DFT results

MgAuAs (P6₃/mmc, #194) (keeping the MgAuP lattice) was studied in DFT-HSE06, where its calculated band gap Eg equals 0.0 eV.

OsSe₄ (C2/m, #12) was studied in optB86b-vdW, where its calculated band gap Eg equals 0.0 eV.

Within HSE06+D3, C₂₄H₁₄N₂O₂Te₂ (P2₁/c, #14) is found to have a calculated band gap Eg of 1.6 eV.

Within GW (G0W0 from r²SCAN), Ca₂LaBiO₆ (C2/m, #12) is found to have a calculated band gap Eg of 3.3 eV.

Within LMBJ, RuO₄ (ruthenium tetroxide) (C2/c, #15) is found to have a calculated band gap Eg of 2.9 eV.

Ag₂TeBr₆ (R3̄, #148) (R3̄ ordering, 67% unlike pairs) was studied in rev-vdW-DF2, where its calculated band gap Eg equals 1.8 eV.

TaRhCoHg (I4̄m2, #119) was studied in DFT-PBEsol, where its calculated band gap Eg equals 0.0 eV.

BaSe2Mo2O11 (Cmc21) (+1.5% biaxial strain in the (010) plane) was studied in HSE06@PBE, where its calculated band gap Eg equals 4.2 eV.

Within HSE06+D3(BJ), C₄Se₆ (P2₁/c, #14) (under 2 GPa pressure) is found to have a calculated band gap Eg of 1.7 eV.

SrCuMnGe2 (I-4m2) (+1% uniaxial strain along [001]) was studied in DFT (LDA), where its calculated band gap Eg equals 0.0 eV.

Ga₄NPAs₂ (P4̄m2, #115) was studied in DFT (LDA), where its calculated band gap Eg equals 0.0 eV.

Within PBEsol+D3, NaAlO₂ (sodium aluminate) (P6₃/mmc, #194) is found to have a calculated band gap Eg of 1.8 eV.

Ca₂CdSn (Fm3̄m, #225) was studied in PBE0, where its calculated band gap Eg equals 0.0 eV.

Within evGW@r²SCAN, SrLaAgS₂Se (Cmcm, #63) is found to have a calculated band gap Eg of 3.3 eV.

Within PBEsol+DMFT, TiIrSi (Pnma, #62) (under 15 GPa pressure) is found to have a calculated band gap Eg of 0.0 eV.

Within DFT-HSE06, Zn2Ge2AsP2Sb (P1) (on the lattice of Zn2Sn2AsP2Sb) is found to have a calculated band gap Eg of 0.6 eV.